formula	symmetry	method	near-Fermi-level density of states (DOS, window half-width ≈ 0.2 eV) [states/eV per atom]	avg. Fermi velocity vF [10⁵ m/s]	spin polarisation of the electronic states near the Fermi level [%]	maximum local spin moment [Bohr magnetons]
tetragonal CoCu₂	#139	r²SCAN	0.663	4.089	-59.44	1.847